Calculated properties

r²SCAN + Landauer transport predicts that the Ag-doped Σ3 (112)[11̄0] symmetric tilt grain boundary of fcc Ir (Ir-site substitution, solute areal density 2.76 nm⁻²) (remark: this method missed its lab check on pure metals' clean boundaries; may not be converged) has a specific resistance added to the clean boundary's of 0.079 fΩ m², a specific resistance of 0.654 fΩ m², a mean electron reflection probability of 56.7 % and a Landauer conductance per area of 0.8665 ×10¹⁵ S/m².
LAK + Landauer transport predicts that S at the symmetric (101̄3)[12̄10] tilt GB in Ru (hcp) (Ru-site substitution, solute areal density 1.5 nm⁻²) (remark: the same calculation in r2SCAN missed its lab check on pure metals' clean boundaries; may not be converged) has a specific resistance added to the clean boundary's of 0.081 fΩ m², a specific resistance of 0.399 fΩ m², a mean electron reflection probability of 41.5 % and a Landauer conductance per area of 1.038 ×10¹⁵ S/m².
r²SCAN + Landauer transport gives Al substitutionals on Ti sites at the (131) TB in C54 TiSi₂ (solute coverage 2.74 nm⁻², axes a < b < c) (remark: this method missed its lab check on pure metals' clean boundaries; may not be converged) a specific resistance added to the clean boundary's of 0.090 fΩ m², a specific resistance of 2.03 fΩ m², a mean electron reflection probability of 55.9 % and a Landauer conductance per area of 0.2751 ×10¹⁵ S/m².
PBEsol + Landauer transport gives substitutional B (Si site) at the (111) twin boundary of NiSi in the MnP structure (solute concentration per unit boundary area: 0.88 nm⁻²) (remark: the same calculation in r2SCAN missed its lab check on pure metals' clean boundaries; may not be converged) a specific resistance added to the clean boundary's of 0.020 fΩ m², a specific resistance of 1.49 fΩ m², a mean electron reflection probability of 48.1 % and a Landauer conductance per area of 0.3222 ×10¹⁵ S/m².
PBEsol with spin–orbit coupling + Landauer transport gives O at the Σ3 (112)[11̄0] twin (coherent, symmetric tilt) in bcc W (interstitial site, solute coverage 8.13 atoms/nm²) (remark: the same calculation in r2SCAN missed its lab check on pure metals' clean boundaries; may not be converged) a specific resistance added to the clean boundary's of 0.65 fΩ m², a specific resistance of 1.84 fΩ m², a mean electron reflection probability of 59.0 % and a Landauer conductance per area of 0.3205 ×10¹⁵ S/m².
r²SCAN + Landauer transport gives the fcc Cu Σ9 (114)[11̄0] symmetrical tilt grain boundary containing Zn (Cu-site substitution, solute areal density 3.69 nm⁻²) (remark: this method missed its lab check on pure metals' clean boundaries; a lower structure may exist; may not be converged) a specific resistance added to the clean boundary's of 0.014 fΩ m², a specific resistance of 0.132 fΩ m², a mean electron reflection probability of 13.0 % and a Landauer conductance per area of 0.9855 ×10¹⁵ S/m².
PBEsol + Landauer transport gives Ti_Al at the Σ7 (321)[1̄11] STGB in CsCl-type NiAl (solute concentration per unit boundary area: 3.26 nm⁻²) (remark: the same calculation in r2SCAN missed its lab check on pure metals' clean boundaries; may not be converged) a specific resistance added to the clean boundary's of 0.325 fΩ m², a specific resistance of 1.03 fΩ m², a mean electron reflection probability of 52.1 % and a Landauer conductance per area of 0.5035 ×10¹⁵ S/m².
r²SCAN + Landauer transport predicts that Sn substituting for Al at the (211) twin boundary in θ-CuAl2 (2.71 solute atoms per nm²) (remark: this method missed its lab check on pure metals' clean boundaries; may include another fault beside the boundary; may not be converged) has a specific resistance added to the clean boundary's of 0.022 fΩ m², a specific resistance of 0.936 fΩ m², a mean electron reflection probability of 47.1 % and a Landauer conductance per area of 0.5032 ×10¹⁵ S/m².
r²SCAN + Landauer transport gives Ta at the Σ3 (111)[1-10] symmetric tilt grain boundary (coherent twin) in fcc Rh (substituting for Rh, 3.2 solute atoms per nm²) (remark: this method missed its lab check on pure metals' clean boundaries; may not be converged) a specific resistance added to the clean boundary's of 0.159 fΩ m², a specific resistance of 0.233 fΩ m², a mean electron reflection probability of 34.0 % and a Landauer conductance per area of 1.460 ×10¹⁵ S/m².
r²SCAN + Landauer transport gives Co on the Al site at the Σ5 (310)[001] symmetric tilt grain boundary of L1_2 Al₃Sc (solute concentration per unit boundary area: 1.89 nm⁻²) (remark: this method missed its lab check on pure metals' clean boundaries; may not be converged) a specific resistance added to the clean boundary's of 0.080 fΩ m², a specific resistance of 1.87 fΩ m², a mean electron reflection probability of 52.0 % and a Landauer conductance per area of 0.2774 ×10¹⁵ S/m².
r²SCAN + Landauer transport predicts that Ni at the Σ3 (110) twist grain boundary in bcc Mo (substituting for Mo, 1.19 solute atoms per nm²) (remark: this method missed its lab check on pure metals' clean boundaries; may not be converged) has a specific resistance added to the clean boundary's of 0.048 fΩ m², a specific resistance of 0.808 fΩ m², a mean electron reflection probability of 48.3 % and a Landauer conductance per area of 0.5980 ×10¹⁵ S/m².
r²SCAN + Landauer transport gives Cu-decorated Σ11 (113)[11̄0] STGB of FCC Al (Al-site substitution, solute areal density 1.08 nm⁻²) (remark: this method missed its lab check on pure metals' clean boundaries; may not be converged) a specific resistance added to the clean boundary's of 0.020 fΩ m², a specific resistance of 0.366 fΩ m², a mean electron reflection probability of 34.4 % and a Landauer conductance per area of 0.9406 ×10¹⁵ S/m².
LAK + Landauer transport predicts that a symmetric Σ9 (221)[11̄0] tilt boundary with Ni-for-Al substitution in RuAl (CsCl prototype) (solute concentration per unit boundary area: 1.25 nm⁻²) (remark: the same calculation in r2SCAN missed its lab check on pure metals' clean boundaries; may not be converged) has a specific resistance added to the clean boundary's of 0.174 fΩ m², a specific resistance of 1.07 fΩ m², a mean electron reflection probability of 59.6 % and a Landauer conductance per area of 0.5550 ×10¹⁵ S/m².